vacant O site near the interface of orthorhombic-phase HfO2(100) on amorphous SiO2, a-SiO2 side, 0.6 Å from interface 1, local coordination 1 Hf + 1 Si by HISS (remark: one site in one model; a metastable level in HSE06; the carrier is trapped on other atoms nearby; not converged with the cell's size; the same calculation in HSE06 missed its lab check) => position of the -1/-2 level above the valence-band top of orthorhombic HfO2 5.98 eV